[unimolecular rate theory on PBE0-D3(BJ)] gaseous CH2CCHCHCHCCH, 10 Pa in 100 Pa of N2 (remark: the same calculation in ωB97M-V missed its lab check on main-group rates; faster routes may be missing): upper bound on the total one-step unimolecular decomposition rate constant, as log10(k/s⁻¹), at 100 °C = -29.7, upper bound on the total one-step unimolecular decomposition rate constant, as log10(k/s⁻¹), at 200 °C = -19.8, upper bound on the total one-step unimolecular decomposition rate constant, as log10(k/s⁻¹), at 300 °C = -13.3, upper bound on the total one-step unimolecular decomposition rate constant, as log10(k/s⁻¹), at 400 °C = -8.8, temperature for an upper-limit total one-step unimolecular decomposition rate of 0.01 s⁻¹ = 635 °C